## Ga<sub>5</sub>AlAs<sub>6</sub> in P3m1, uniaxial [1-100] strain of +1.6%
PBE results
strain-induced change in total energy: 1.924 meV/atom
uniaxial stress (+ tensile, − compressive): 1.637 GPa

## wurtzite ZnSe in P6<sub>3</sub>mc, +1.5% biaxial (0001) strain at constant perpendicular cell length
PBE results
strain-induced change in total energy: 5.057 meV/atom
mean biaxial stress (tension positive): 1.968 GPa

## alpha-Co in P6<sub>3</sub>/mmc, uniaxial [0001] strain of +2%
EAM (force field) results
strain-induced change in total energy: 3.833 meV/atom
uniaxial stress (+ tensile, − compressive): 5.379 GPa

## NbP in I4<sub>1</sub>md, (001) in-plane biaxial strain of -2%
MACE-MPA-0 (machine-learned potential) results
strain-induced change in total energy: 16.59 meV/atom
mean biaxial stress (tension positive): -8.833 GPa

## ZnAl<sub>2</sub> in P-3m1, (0001) in-plane biaxial strain of -2%
PET-OMAD-S (machine-learned potential) results
strain-induced change in total energy: 4.644 meV/atom
mean biaxial stress (tension positive): -2.599 GPa

## BN, sheet, +1.5% biaxial strain in its plane
PBE results
strain-induced change in total energy: 12.18 meV/atom
average in-plane stress σ<sub>2D</sub> (+ tensile, − compressive): 4.961 N/m

## AlB<sub>2</sub>P<sub>2</sub>As in Imm2, uniaxial [010] strain of -1%
PBEsol results
strain-induced change in total energy: 1.075 meV/atom
uniaxial stress (+ tensile, − compressive): -2.251 GPa

## ScInAlN<sub>3</sub> in Imm2, uniaxial [001] strain of -1%
SevenNet-l3i5 (machine-learned potential) results
strain-induced change in total energy: 0.996 meV/atom
uniaxial stress (+ tensile, − compressive): -2.892 GPa

## Sn<sub>2</sub>Ge<sub>5</sub>Si in Pm, uniaxially strained by +4.5% along [100], zero transverse strain
PBE+D3(BJ) results
strain-induced change in total energy: 15.20 meV/atom
uniaxial stress (+ tensile, − compressive): 4.056 GPa

## Hf<sub>3</sub>Co<sub>2</sub>Si<sub>3</sub> in Cmcm, +2% biaxial (001) strain at constant perpendicular cell length
PET-MAD-S 1.6 (machine-learned potential) results
strain-induced change in total energy: 13.27 meV/atom
mean biaxial stress (tension positive): 6.850 GPa

## Cu<sub>7</sub>Zn in P2/m, +1.6% biaxial (001) strain at constant perpendicular cell length
PBE+D3(BJ) results
remark: doubtful: it includes the strain energy of another functional's geometry
strain-induced change in total energy: 21.73 meV/atom

## Zr2Nb3C2N3 in I4mm, -1.5% biaxial strain in the (100) plane
PET-MAD-S 1.6 (machine-learned potential) results
strain-induced change in total energy: 6.863 meV/atom
mean biaxial stress (tension positive): -6.455 GPa